{"formula": "ReOF2", "case": "Bi substituting for Re in a sheet, 1 in 8", "xc": "DFT (PBEsol)", "remark": "doubtful", "EA [eV]": 6.88}
{"formula": "Pb3Sn2Se2Te3(100) slab", "sg": "C2/m, monoclinic", "case": "6.4 Å thick film", "xc": "DFT-LDA", "EA [eV]": 4.52}